1. CaLaTeSe (space group P4/mmm), 3 + 3 superlattice: HSE12 computed E<sub>g</sub> 0.00 eV
2. Ir2TeSeF2 (space group P3m1), 1 + 1 superlattice: rev-vdW-DF2 computed E<sub>g</sub> 0.79 eV
3. MnFeCo (space group Cmmm), superlattice, 1/1 stacking: DFT-LDA (remark: doubtful: it includes the strain energy of another functional's geometry) heat of formation 0.13 eV/atom
4. Pd4TeS (space group P-6m2), 1 + 1 superlattice: HSE computed E<sub>g</sub> 0.00 eV